Calculated properties

Formula; System; Functional; Remark; Defect-induced gain in Bader electrons of the electrode; qB(F), the net Bader charge [e]
F-for-O substitution in a monoclinic HfO2(010) stack with TiN(001) electrodes on both sides and 7.5 extra O per nm²; 4.5 Å from the electrode's outer plane at interface 1, in the monoclinic HfO2, at a site bonded to 3 Hf, 9.4×10¹³ per cm²; LAK; one site in one model; 0.39; -0.82